According to DFT-PBEsol, K2RhO2F (space group P-3m1, No. 164) has an arithmetic mean of the Voigt and Reuss shear moduli of 55.05 GPa, an E_VRH of 138.4 GPa, a single-crystal elastic constant C11 of 193.6 GPa, a single-crystal elastic constant C12 of 51.99 GPa and a single-crystal elastic constant C13 of 53.90 GPa. At the MACE-MPA-0 (machine-learned potential) level, Zn2GeSiAs4 (space group I-42m, No. 121) shows an arithmetic mean of the Voigt and Reuss shear moduli of 27.40 GPa, an E_VRH of 71.91 GPa, a single-crystal elastic constant C11 of 82.85 GPa, a single-crystal elastic constant C12 of 49.00 GPa, a single-crystal elastic constant C13 of 53.08 GPa and a single-crystal elastic constant C33 of 103.4 GPa. At the DFT-PBEsol level, Sr2AgAs (space group R-3m, No. 166) shows an arithmetic mean of the Voigt and Reuss shear moduli of 15.22 GPa, an E_VRH of 38.48 GPa, a single-crystal elastic constant C11 of 56.78 GPa, a single-crystal elastic constant C12 of 17.57 GPa and a single-crystal elastic constant C13 of 21.17 GPa. At the MACE-MPA-0 (machine-learned potential) level, SrAg2GaGe (space group I4mm, No. 107) shows an arithmetic mean of the Voigt and Reuss shear moduli of 23.31 GPa, an E_VRH of 61.20 GPa, a single-crystal elastic constant C11 of 92.95 GPa, a single-crystal elastic constant C12 of 25.22 GPa, a single-crystal elastic constant C13 of 45.93 GPa and a single-crystal elastic constant C33 of 70.92 GPa. According to PET-OMat-S (machine-learned potential), VRh2Cu (space group Ama2, No. 40) has an arithmetic mean of the Voigt and Reuss shear moduli of 84.93 GPa, an E_VRH of 225.1 GPa, an isotropic Poisson ratio (VRH) of 0.325, a longitudinal sound velocity v_l (polycrystalline) of 5.721 km/s, an aggregate shear-wave velocity V_S of 2.912 km/s and a Debye temperature (elastic) of 410.3 K. According to SevenNet-l3i5 (machine-learned potential), BaBiBO4 (space group C2/m, No. 12) has an arithmetic mean of the Voigt and Reuss shear moduli of 19.67 GPa, an E_VRH of 50.71 GPa, an isotropic Poisson ratio (VRH) of 0.289, a longitudinal sound velocity v_l (polycrystalline) of 3.287 km/s, an aggregate shear-wave velocity V_S of 1.792 km/s and a Debye temperature (elastic) of 234.7 K. According to SevenNet-l3i5 (machine-learned potential), SrCu2Al3 (space group P6/mmm, No. 191) has an arithmetic mean of the Voigt and Reuss shear moduli of 29.20 GPa, an E_VRH of 77.23 GPa, a single-crystal elastic constant C11 of 105.7 GPa, a single-crystal elastic constant C12 of 51.38 GPa, a single-crystal elastic constant C13 of 57.14 GPa and a single-crystal elastic constant C33 of 110.6 GPa. According to optPBE-vdW, Sr2Mg2SiGe (space group Pmc21) has an arithmetic mean of the Voigt and Reuss shear moduli of 32.14 GPa, an E_VRH of 77.01 GPa, a highest Γ-point phonon frequency of the simulation cell of 258.9 cm^-1, an isotropic Poisson ratio (VRH) of 0.198, a longitudinal sound velocity v_l (polycrystalline) of 4.950 km/s and an aggregate shear-wave velocity V_S of 3.037 km/s. At the SevenNet-0 (machine-learned potential) level, La6P4SeS (space group C2/m, No. 12) shows an arithmetic mean of the Voigt and Reuss shear moduli of 29.89 GPa, an E_VRH of 78.60 GPa, a highest Γ-point phonon frequency of the simulation cell of 270.0 cm^-1, an energy relative to the composition-weighted average of La3P2S and La3P2Se in their P-3m1 forms of 2.487 meV per atom, an isotropic Poisson ratio (VRH) of 0.315 and a longitudinal sound velocity v_l (polycrystalline) of 4.545 km/s. At the MACE-MPA-0 (machine-learned potential) level, Sc3InS6 (space group R3, No. 146) shows an arithmetic mean of the Voigt and Reuss shear moduli of 29.91 GPa, an E_VRH of 79.35 GPa, a single-crystal elastic constant C11 of 114.5 GPa, a single-crystal elastic constant C12 of 60.84 GPa, a single-crystal elastic constant C13 of 53.93 GPa and a single-crystal elastic constant C33 of 120.2 GPa. At the MACE-MPA-0 (machine-learned potential) level, Zn3CdHg2Se4Te2 (space group Cm, No. 8) shows an arithmetic mean of the Voigt and Reuss shear moduli of 16.02 GPa, an E_VRH of 42.78 GPa, a highest Γ-point phonon frequency of the simulation cell of 186.7 cm^-1, an energy relative to the composition-weighted average of Cd2HgSe2Te and Zn2HgSe2Te in their P3m1 forms of 6.701 meV per atom, an isotropic Poisson ratio (VRH) of 0.335 and a longitudinal sound velocity v_l (polycrystalline) of 3.254 km/s. According to PET-OMat-S (machine-learned potential), Ag2GaBS4 (space group I-4, No. 82) has an arithmetic mean of the Voigt and Reuss shear moduli of 21.32 GPa, an E_VRH of 58.21 GPa, a single-crystal elastic constant C11 of 100.9 GPa, a single-crystal elastic constant C12 of 61.09 GPa, a single-crystal elastic constant C13 of 60.80 GPa and a single-crystal elastic constant C33 of 84.09 GPa.